Calculated properties

Q: What does PBE+U give for the cobalt manganese oxide Co₂Mn₂O₇ [Fdd2]?
A: The formation energy is -1.32 eV/atom.

Q: What does DFT (LDA) give for the hafnium tungsten oxide HfWO₅ [Pmm2] (under 8 GPa pressure)?
A: The volume is 13.2 Å³/atom.